First-principles data

With LDA, we obtain for the In2GaAl2P5(11-20) surface (space group R3m) (film thickness 4.0 Å) (remark: doubtful: it includes the strain energy of another functional's geometry) a surface energy of 0.73 J/m². Calculations on TiSiO4 (space group Cmmm) with r²SCAN yield a lattice parameter along the a axis of 6.221 Å, a unit cell dimension b of 6.290 Å, a cell parameter along the c axis of 2.788 Å, a mass per unit volume of 4.261 g/cm³, a mean distance to the closest neighbouring atom of 1.821 Å and a mean bond length at the Si site for 6-fold coordination of 1.805 Å.